MoCl$_{5}$* + Al* → MoCl$_{4}$* + AlCl* on Mo(110) / harmonic transition-state theory on rev-vdW-DF2 (remark: this method missed its lab check on barriers; close to its periodic image, so may depend on the cell's size; only an estimate, as no saddle converged; further bonds break past the saddle) / log10(k$_{f}$/s⁻¹) at 200 °C, per site at unit coverages: 9.0 / log10(k$_{f}$/s⁻¹) at 300 °C, per site at unit coverages: 9.7 / log10(k$_{f}$/s⁻¹) at 400 °C, per site at unit coverages: 10.1 / 300 °C reverse rate constant per site at unit coverages, log10(k/s⁻¹): 0.1
*RuOF3 → *RuF3 + *O over Ru(0001) / harmonic transition-state theory on RPBE//rev-vdW-DF2 / lg(k$_{fwd}$/s⁻¹) at 200 °C: 8.1 / lg(k$_{fwd}$/s⁻¹) at 300 °C: 8.9 / lg(k$_{fwd}$/s⁻¹) at 400 °C: 9.5 / 300 °C reverse rate constant per site at unit coverages, log10(k/s⁻¹): 3.0